Calculated properties

Ge2SiN4 (Cc), -2.4% biaxial strain in the (001) plane | HSE06@PBE | calculated direct gap Eg,dir 4.490 eV
Cl2HfN2Ti, two-dimensional (2D) nanosheet | GGA-PBEsol (remark: doubtful) | conduction band minimum below the vacuum level 5.5 eV
BInN2 (#115) | GGA-PBEsol | C33 427.9 GPa | C44 118.6 GPa | Poisson's ratio (Voigt–Reuss–Hill average) 0.279 | longitudinal wave velocity of the polycrystalline aggregate 7.589 km/s | speed of sound (shear waves, polycrystal) 4.202 km/s | θD^el 648.8 K
Al4BiSb3 (#115) | SevenNet-0+D3(BJ) (machine-learned potential) | bulk modulus B0 53 GPa
MoTaTe8W2 (#25) | r²SCAN+rVV10 | density ρ 8.815 g cm⁻³ | average nearest-neighbor distance 2.735 angstrom | a-axis length 3.586 angstrom | cell parameter along the b axis 14.10 angstrom | length of lattice vector c 6.206 angstrom | average Te-site bond length (3 nearest neighbors) 2.744 angstrom
Ge5NiPt4 (#156) | GGA-PBE | density of states within about 0.2 eV of the Fermi energy 0.451 states/eV per atom
GeLi8O8Pb (#38) | PBEsol0 | calculated direct gap Eg,dir 4.148 eV
TiMnSi2 (Pmn21) | r²SCAN | net magnetic moment μ 0.5 μB per atom
HfS2Se2W (#156), at 0.5 GPa | PBE+D3(BJ) | density of states within about 0.4 eV of the Fermi energy 0.189 states/eV per atom
Ba2O6TiZr (#225), at 6 GPa | rigid-ion Morse (force field) (remark: doubtful) | enthalpy with the Pmm2 phase taken as zero -22.46 meV atom⁻¹
Rb2Ca2Cl5Br (Cmmm) | rev-vdW-DF2 | ΔHf -2.4 eV atom⁻¹
B2C2Gd (#127) | PBE+U | net magnetic moment μ 1.4 μB per atom